Simulation summary

| Compound | Space group | Method | Largest on-site spin moment [μB] |
|---|---|---|---|
| Ag2CdFeF7 | Imma, #74 | DFT-r2SCAN | 4.270 |
| Cs2MnVF8 | P2/c | PBE+U | 3.860 |